Calculated properties

At the HSE06 on r2SCAN+rVV10 geometries level, polar orthorhombic (Pca21) HfO2 with Y on 12.5% of the cation sites, Ti on 6.25% of the cation sites and compensating vacancies on 3.12% of the O sites (stress-free, one quasi-random Hf26Y4Ti2O62 cell, uniform polarization reversal through the tetragonal structure) (remark: not checked against measurements; the polar phase is strongly distorted; the tetragonal structure is distorted; the reversed state isn't stable) shows a ΔE‡ to reach the t phase of 37.5 meV per formula unit.